Calculated properties

With r²SCAN+U, we obtain for the (01-12) facet of MoCrF6 (space group R-3, #148) (top layer F, then 2 F, from the bulk band edges) a CBM depth below vacuum of 5.50 eV.

Calculations on the (100) facet of LaSi3N5 (space group P212121, #19) (top layer La (out of La2Si6), then N (out of 3 N), N, 2 N (out of 3 N), N, LaSi6 (out of La2Si6) and N, from the bulk band edges) with r²SCAN yield a CBM depth below vacuum of 0.78 eV.

With r²SCAN+rVV10, we obtain for the (110) facet of ZnY2Se4 spinel (top layer half a layer of YSe2, then YZnSe2, from the bulk band edges) a CBM depth below vacuum of 5.34 eV.

With HSE06, we obtain for the (10-10) facet of PtBaF6 (space group R-3m, #166) (top layer F, then 2 F and BaPt, from the bulk band edges) a CBM depth below vacuum of 4.53 eV.

Calculations on the (100) surface of NiCoCr4S8 (space group F-43m) (ending in Ni over Cr2S4, from the bulk band edges) with r²SCAN yield a CBM depth below vacuum of 5.27 eV.

With HSE06, we obtain for the (102) facet of AgBSe2 (space group I-42d, #122) (top layer Se, then Ag2B2Se2, from the bulk band edges) a CBM depth below vacuum of 3.18 eV.

With r²SCAN, we obtain for the (20-21) facet of Mg3Yb4H14 (space group P-62m, #189) (top layer 4 H (out of 5 H), then H, from the bulk band edges) a CBM depth below vacuum of 2.50 eV.

With HSE06, we obtain for the (100) facet of La2(HPO3)3·H2O (space group C2/c, #15) (top layer HO, then H, from the bulk band edges) a CBM depth below vacuum of 1.35 eV.

Calculations on the (11-20) facet of ordered Hg0.2Cd0.8S (space group R3m, #160) (top layer HgCd4S5, then HgCd4S5, from the bulk band edges) with HSE06 yield a CBM depth below vacuum of 4.87 eV.

With HSE06, we obtain for the (100) facet of α-WLa2O6 (top layer 2 O, then La2WO2, from the bulk band edges) a CBM depth below vacuum of 3.93 eV.

Calculations on the (110) surface of Ga7AlP8 (space group F-43m) (ending in Ga3AlP4 over Ga4P4, from the bulk band edges) with HSE06 yield a CBM depth below vacuum of 3.53 eV.

With r²SCAN, we obtain for the (100) facet of MgSi2B12 (space group Pnma, #62) (top layer Mg, then 2 Si, from the bulk band edges) a CBM depth below vacuum of 3.15 eV.